LDA gives the (100) surface of RuIr5 [Cmmm] (3.8 Å film) a D(E) averaged from about 0.2 eV below to about 0.2 eV above E_F of 1.963 states/eV per atom.

mTASK gives the (101) surface of Ru2Al3 [I4/mmm] (6.0 Å film) a D(E) averaged from about 0.2 eV below to about 0.2 eV above E_F of 0.348 states/eV per atom.

r2SCAN+SOC gives a neutral vacancy on the Zr sublattice (V_Zr) (8-fold site) in Zr10In3Bi3 [P-62m, hexagonal] (32-atom supercell, referenced to the pure elements) (remark: doubtful: it includes the strain energy of another functional's geometry) a defect formation energy of 1.65 eV.

PET-OMat-S (machine-learned potential) gives a (11-20)-oriented PtNi6 surface [R-3m, rhombohedral] (5.1-Å-thick slab) a surface energy of 2.28 J m-2.

r2SCAN+rVV10 predicts that CaCu5-type YFe5 has a D(E) averaged from about 0.4 eV below to about 0.4 eV above E_F of 0.754 states/eV per atom, a spin polarization ratio near the Fermi energy of -61.25 % and a largest local spin magnetic moment μ_spin of 2.781 μB.

r²SCAN gives FePd8 [I4/mmm] a net magnetization of 0.70 μ_B/atom.

r²SCAN gives a neutral vacancy on the Cd sublattice (V_Cd) (site 1 of 4) in ordered CdS0.125Te0.875 [Amm2, orthorhombic] (32 atoms per supercell) an average outward displacement of the defect's nearest neighbors of -0.147 Å and a maximum atomic displacement in the host lattice of 0.278 Å.

HSE predicts that the (110) surface of Heusler TiPd2Sn [Fm-3m] (6.8 Å film) has a calculated band gap of 0.00 eV.

LDA gives AsSb2P3 [Cm] (remark: doubtful: it includes the strain energy of another functional's geometry) an alloy formation enthalpy from the Cm parent compounds AsP5 and AsSb5 of 52.46 meV/atom.

HSE06+D3(BJ) gives a Te substitutional on Se (Te_Se) in ordered GeS1.5Se0.5 [Cm, monoclinic] (substitution level 1/6) (remark: doubtful: it includes the strain energy of another functional's geometry) an energy of substitution of 0.60 eV.

GGA-PBEsol predicts that the (111) surface of Pd6Zn2B [Fm-3m] (4.6 Å film) has a WF of 5.13 eV.

r2SCAN+SOC gives a (110)-oriented Hf3RuZn2 surface [P4/mmm, tetragonal] (9.1-Å-thick slab) (remark: doubtful: it includes the strain energy of another functional's geometry) a surface energy of 1.96 J m-2.